Fe<sub>2</sub>NaS<sub>3</sub> (space group P2<sub>1</sub>/m, monoclinic)
functional: HSE06
calculated band gap: 2.53 eV

Cu3ScS4 (space group R3m)
functional: r2SCAN
energy of formation: -0.77 eV per atom

FeK<sub>2</sub>IO<sub>6</sub> (space group P-3m1, trigonal)
functional: r2SCAN
energy of formation: -1.20 eV per atom

InLiRb<sub>2</sub>F<sub>6</sub> (space group Fm-3m, cubic)
functional: the RPA on formation and cohesion (on PBEsol's orbitals)
remark: from fcc In
formation energy by the RPA: -2.92 eV per atom

Ta<sub>4</sub>Sc<sub>5</sub>N<sub>7</sub> (space group R-3m, rhombohedral), ISPIN = 1
functional: r2SCAN
volume: 12.0 Å³ per atom

Ir<sub>6</sub>OsMn<sub>6</sub> (space group I4/mmm, tetragonal)
functional: r2SCAN
net moment: 0.00 μB per atom

LaPtSi (space group P-6m2)
functional: r2SCAN
volume: 22.4 Å³ per atom

MnV2O7 (space group C2/m)
functional: r²SCAN+U
volume: 18.6 Å³ per atom

Cs<sub>3</sub>NiO<sub>6</sub> (space group P-1, triclinic)
functional: r²SCAN+U
calculated band gap: 0.69 eV

CuTlCs<sub>2</sub>F<sub>6</sub> (space group Fm-3m, cubic)
functional: r2SCAN
calculated least direct gap: 0.78 eV

NdBiCuO4 (space group I4mm)
functional: vdW-DF3-opt2
remark: 4f moments left out; the magnetic order is undecided
largest atomic moment: 0.06 μB
magnetisation: 0.01 T
size of the spin polarisation at Fermi level: 5 %
lead of parallel spins over the best other order: 1 meV per magnetic atom

CoF4 (space group Fdd2)
functional: r²SCAN+U
energy of formation: -1.65 eV per atom

MnCl<sub>2</sub> (space group I-42d, tetragonal)
functional: r²SCAN+U+rVV10
density: 2.66 g/cm³
energy above competing phases: 100 meV/atom
expt.: MnCl2 (scacchite, R-3m): density = 2.98 g/cm³ (specific gravity)

GdCs<sub>7</sub>O<sub>4</sub>S (space group R3, rhombohedral)
functional: PBE
density: 4.03 g/cm³
energy above competing phases: 48 meV/atom
cohesive energy: 3.30 eV/atom

Zn<sub>2</sub>Pt<sub>3</sub>Mn (space group P4/mmm, tetragonal)
functional: PBE
net moment: 0.00 μB per atom

TaHgS<sub>2</sub> (space group P-6m2, hexagonal)
functional: r2SCAN
net moment: 0.00 μB per atom

AlFeRh<sub>2</sub> (space group Fm-3m, cubic)
functional: r2SCAN
density: 8.99 g/cm³
cohesive energy: 5.51 eV/atom
states at Fermi level: 0.949 per eV per atom

CrErO<sub>3</sub> (space group Pnma, orthorhombic)
functional: r²SCAN+U
energy of formation: -3.28 eV per atom

BaMgSiSe4 (space group Ama2)
functional: PBE
net moment: 0.00 μB per atom

Rh<sub>4</sub>LaGe (space group P-6m2, hexagonal)
functional: r2SCAN
volume: 17.5 Å³ per atom

SnBi2 (space group R-3m)
functional: r2SCAN
energy of formation: 0.04 eV per atom

KCr2F6 (space group P4/mmm)
functional: r2SCAN
largest atomic moment: 2.81 μB
magnetisation: 0.65 T
size of the spin polarisation at Fermi level: 100 %
lead of parallel spins over the best other order: 13.2 meV per magnetic atom

PdLaKO<sub>4</sub> (space group P4/nmm, tetragonal)
functional: HSE06
calculated band gap: 0.00 eV

In<sub>2</sub>Rb<sub>5</sub>Cs<sub>2</sub>Br<sub>9</sub> (space group Amm2, orthorhombic)
functional: r²SCAN+rVV10
volume: 43.7 Å³ per atom

TaCuS<sub>3</sub> (space group Cmcm, orthorhombic)
functional: r2SCAN
net moment: 0.00 μB per atom

C5H3N2Cl5 (space group P1)
functional: r²SCAN+D4
volume: 15.7 Å³ per atom

Sr2NiWO6 (space group I4/m)
functional: r2SCAN
density: 6.99 g/cm³
expt.: Sr2NiWO6 (tetragonal double perovskite, I4/m): density = 6.97 g/cm³ (powder, nanostructure, 292 K, X-ray density, nanocrystalline, 49 nm crystallites, XRD Rietveld refinement)

CuRh<sub>3</sub>LaP (space group P-6m2, hexagonal)
functional: r2SCAN
energy of formation: -0.76 eV per atom

Na3Fe4O8 (space group P1)
functional: r²SCAN+rVV10
density: 3.44 g/cm³
cohesive energy: 4.74 eV/atom

Mg<sub>4</sub>Mn<sub>5</sub>As<sub>6</sub>O<sub>24</sub> (space group C2, monoclinic)
functional: r²SCAN+U
calculated least direct gap: 2.21 eV

CoK<sub>2</sub>O<sub>3</sub> (space group Cmce, orthorhombic)
functional: HSE06
calculated band gap: 3.15 eV

MoCs<sub>2</sub>Cl<sub>4</sub> (space group P4/mmm, tetragonal)
functional: HSEsol
volume: 36.2 Å³ per atom